{"compound": "parallel bilayer of ZrSe2 on GaSe midway between AbbA BcA and AbbA CaB stacking", "system": "stacking order: bottom → top, anions: uppercase, in-plane lattices: strained to match", "method": "HSE06-D3(BJ) on r²SCAN+rVV10 geometries", "remark": "not checked against measurements; sensitive to the layer spacing, which this method didn't relax", "total energy with respect to AbbA BcA stacking [meV per unit cell]": 30.62}